compound	symmetry	functional	result
KY2CuS4	Cmcm, No. 63	GW (G0W0@r2SCAN)	spectral weight of the quasiparticle peak at the VBM 0.72; quasiparticle weight at the conduction band minimum 0.79
Ti3SnO7	P21/m, No. 11	GW (G0W0@r2SCAN)	spectral weight of the quasiparticle peak at the VBM 0.76; quasiparticle weight at the conduction band minimum 0.73
BaSrAg2As2	P-3m1	GW (G0W0@HSE06)	spectral weight of the quasiparticle peak at the VBM 0.76; quasiparticle weight at the conduction band minimum 0.77
PbCdO3	Pnma, No. 62	GW (G0W0@HSE06)	spectral weight of the quasiparticle peak at the VBM 0.75; quasiparticle weight at the conduction band minimum 0.80; bandgap calculated with spin–orbit coupling (SOC) 1.14 eV; calculated E_g^dir (with SOC) 1.14 eV